First-principles data

β-SiC, Cd$_{C}$ defect, 1×10²⁰ cm⁻³ of defects in the +4 charge state, neglecting phonon-carrier scattering
functional: HSE06 (partly with r2SCAN force constants) + T-matrix and Boltzmann transport
remark: the same calculation in r2SCAN missed its lab check on dopants that give free carriers; the defect's scattering is probably a little low; from a small supercell, whose images affect the defect strongly; rough, as an atom is too loosely held to be harmonic
average rate of phonon scattering by defects at 2 THz: 2.7 ns⁻¹
average rate of phonon scattering by defects at 3 THz: 4.2 ns⁻¹
average rate of phonon scattering by defects at 4 THz: 9.7 ns⁻¹
average rate of phonon scattering by defects at 6 THz: 42 ns⁻¹
average rate of phonon scattering by defects at 8 THz: 160 ns⁻¹
average rate of phonon scattering by defects at 12 THz: 150 ns⁻¹